Q: What does Boltzmann equation in r2SCAN+U give for Lu2MnTiO6 [P21/c]?
A: The wave-like tunneling fraction of the lattice thermal conductivity at 300 K from the Boltzmann transport equation with r2SCAN+U is 24.00 % and the mean phonon Γ/ω at 300 K (r2SCAN+U BTE) is 4.60 %.

Q: What does Boltzmann equation in r2SCAN+U give for CuCr2O4 [I41/amd]?
A: The wave-like tunneling fraction of the lattice thermal conductivity at 300 K from the Boltzmann transport equation with r2SCAN+U is 7.25 % and the mean phonon Γ/ω at 300 K (r2SCAN+U BTE) is 2.47 %.

Q: What does Boltzmann equation in r2SCAN+U give for barium gadolinium nickel oxide (BaGd2NiO5) [Immm]?
A: The wave-like tunneling fraction of the lattice thermal conductivity at 300 K from the Boltzmann transport equation with r2SCAN+U is 14.02 % and the mean relative phonon linewidth at 300 K (r2SCAN+U) is 5.2 %.

Task: estimate the Boltzmann equation in r2SCAN+U result for manganese(II) tellurite [Pnma].
Answer: wave-like tunneling fraction of the lattice thermal conductivity at 300 K from the Boltzmann transport equation with r2SCAN+U 18.94 % and mean relative phonon linewidth at 300 K (r2SCAN+U) 4.3 %

Task: estimate the Boltzmann equation in r2SCAN+U result for aluminum molybdenum oxide (AlMoO3) [C2/c].
Answer: wave-like tunneling fraction of the lattice thermal conductivity at 300 K from the Boltzmann transport equation with r2SCAN+U 1.32 % and mean relative phonon linewidth at 300 K (r2SCAN+U) 0.7 %

Task: estimate the Boltzmann equation in r2SCAN+U result for manganese orthotitanate [Pnma].
Answer: wave-like tunneling fraction of the lattice thermal conductivity at 300 K from the Boltzmann transport equation with r2SCAN+U 27.00 % and mean phonon Γ/ω at 300 K (r2SCAN+U BTE) 5.30 %

Task: estimate the Boltzmann equation in r2SCAN+U result for orthorhombic trinickel bis(arsenate).
Answer: wave-like tunneling fraction of the lattice thermal conductivity at 300 K from the Boltzmann transport equation with r2SCAN+U 3.00 % and mean phonon Γ/ω at 300 K (r2SCAN+U BTE) 1.30 %

Task: estimate the Boltzmann equation in r2SCAN+U result for scandium chromium oxide (ScCrO4) [Cmm2].
Answer: wave-like tunneling fraction of the lattice thermal conductivity at 300 K from the Boltzmann transport equation with r2SCAN+U 8.62 % and mean phonon Γ/ω at 300 K (r2SCAN+U BTE) 4.55 %

Q: What does Boltzmann equation in r2SCAN+U give for Nd3FeO6 [Cmc21]?
A: The wave-like tunneling fraction of the lattice thermal conductivity at 300 K from the Boltzmann transport equation with r2SCAN+U is 8.00 % and the mean relative phonon linewidth at 300 K (r2SCAN+U) is 2.2 %.

Q: What does Boltzmann equation in r2SCAN+U give for Cu3Mo2O8(OH)2 [P-1]?
A: The wave-like tunneling fraction of the lattice thermal conductivity at 300 K from the Boltzmann transport equation with r2SCAN+U is 19.47 % and the mean phonon Γ/ω at 300 K (r2SCAN+U BTE) is 3.97 %.

Task: estimate the Boltzmann equation in r2SCAN+U result for yttrium molybdenum oxide (Y5Mo2O12) [C2].
Answer: wave-like tunneling fraction of the lattice thermal conductivity at 300 K from the Boltzmann transport equation with r2SCAN+U 37.13 % and mean phonon Γ/ω at 300 K (r2SCAN+U BTE) 7.39 %

Task: estimate the Boltzmann equation in r2SCAN+U result for magnesium manganese oxide (Mg3MnO4) [I4/mmm].
Answer: wave-like tunneling fraction of the lattice thermal conductivity at 300 K from the Boltzmann transport equation with r2SCAN+U 2.74 % and mean phonon Γ/ω at 300 K (r2SCAN+U BTE) 1.37 %

Task: estimate the Boltzmann equation in r2SCAN+U result for BaFe2O4 [Cmc21].
Answer: wave-like tunneling fraction of the lattice thermal conductivity at 300 K from the Boltzmann transport equation with r2SCAN+U 14.90 % and mean relative phonon linewidth at 300 K (r2SCAN+U) 2.6 %

Task: estimate the Boltzmann equation in r2SCAN+U result for double perovskite Sr2MnMoO6 [P2_1/c].
Answer: wave-like tunneling fraction of the lattice thermal conductivity at 300 K from the Boltzmann transport equation with r2SCAN+U 21.09 % and mean relative phonon linewidth at 300 K (r2SCAN+U) 3.9 %

Task: estimate the Boltzmann equation in r2SCAN+U result for cadmium cobalt iron oxide (Cd3CoFe8O16) [P-4m2].
Answer: wave-like tunneling fraction of the lattice thermal conductivity at 300 K from the Boltzmann transport equation with r2SCAN+U 7.00 % and mean phonon Γ/ω at 300 K (r2SCAN+U BTE) 2.50 %

Q: What does Boltzmann equation in r2SCAN+U give for MgRh2Ge2O8 [Imm2]?
A: The wave-like tunneling fraction of the lattice thermal conductivity at 300 K from the Boltzmann transport equation with r2SCAN+U is 0.75 %, the lattice thermal conductivity anisotropy κ_max/κ_min at 300 K (r2SCAN+U, BTE) is 1.12, the lattice thermal conductivity along the least conductive direction at 300 K (BTE, r2SCAN+U) is 29.15 W/m-K, the mean phonon Γ/ω at 300 K (r2SCAN+U BTE) is 0.82 %, the r2SCAN+U BTE lattice thermal conductivity κ_lat at 300 K, averaged over x, y and z is 30.97 W/m-K and the mean phonon thermal conductivity κph at 300 K and 20 nm grain size calculated using r2SCAN with a Hubbard U correction is 4.94 W/m-K.

Task: estimate the Boltzmann equation in r2SCAN+U+rVV10 result for ZrGeO3 [R-3].
Answer: wave-like tunneling fraction of the lattice thermal conductivity at 300 K from the Boltzmann transport equation with r2SCAN+U 4.83 %, lattice thermal conductivity along the least conductive direction at 300 K (BTE, r2SCAN+U) 2.25 W/m-K, lattice thermal conductivity anisotropy κ_max/κ_min at 300 K (r2SCAN+U, BTE) 3.75, mean phonon Γ/ω at 300 K (r2SCAN+U BTE) 3.57 % and r2SCAN+U BTE lattice thermal conductivity κ_lat at 300 K, averaged over x, y and z 6.38 W/m-K

Task: estimate the Boltzmann equation in r2SCAN+U result for MgMn4O8 [P-1].
Answer: wave-like tunneling fraction of the lattice thermal conductivity at 300 K from the Boltzmann transport equation with r2SCAN+U 3.85 % and mean relative phonon linewidth at 300 K (r2SCAN+U) 1.5 %

Task: estimate the Boltzmann equation in r2SCAN+U result for LaNiO2(O2) [P-1].
Answer: wave-like tunneling fraction of the lattice thermal conductivity at 300 K from the Boltzmann transport equation with r2SCAN+U 2.74 % and mean phonon Γ/ω at 300 K (r2SCAN+U BTE) 2.53 %

Q: What does Boltzmann equation in r2SCAN+U give for RaCu2O3 [Cmmm]?
A: The wave-like tunneling fraction of the lattice thermal conductivity at 300 K from the Boltzmann transport equation with r2SCAN+U is 3.61 % and the mean relative phonon linewidth at 300 K (r2SCAN+U) is 2.7 %.

Task: estimate the Boltzmann equation in r2SCAN+U result for Y2CuGe4O12 [P-1].
Answer: wave-like tunneling fraction of the lattice thermal conductivity at 300 K from the Boltzmann transport equation with r2SCAN+U 11.94 % and mean relative phonon linewidth at 300 K (r2SCAN+U) 2.2 %

Q: What does Boltzmann equation in r2SCAN+U give for bismuth nickel oxide [P-1]?
A: The wave-like tunneling fraction of the lattice thermal conductivity at 300 K from the Boltzmann transport equation with r2SCAN+U is 12.27 % and the mean relative phonon linewidth at 300 K (r2SCAN+U) is 2.8 %.

Q: What does Boltzmann equation in r2SCAN+U+rVV10 give for magnesium orthovanadate [Cmce]?
A: The wave-like tunneling fraction of the lattice thermal conductivity at 300 K from the Boltzmann transport equation with r2SCAN+U is 5.60 %, the lattice thermal conductivity along the least conductive direction at 300 K (BTE, r2SCAN+U) is 9.27 W/m-K, the lattice thermal conductivity anisotropy κ_max/κ_min at 300 K (r2SCAN+U, BTE) is 1.26, the mean phonon Γ/ω at 300 K (r2SCAN+U BTE) is 1.33 % and the directionally averaged lattice thermal conductivity κ_lat at 300 K from r2SCAN+U with van der Waals corrections is 10.46 W/m-K.

Task: estimate the Boltzmann equation in r2SCAN+U result for CaNi(CO3)2 [R-3].
Answer: wave-like tunneling fraction of the lattice thermal conductivity at 300 K from the Boltzmann transport equation with r2SCAN+U 5.00 % and mean phonon Γ/ω at 300 K (r2SCAN+U BTE) 1.70 %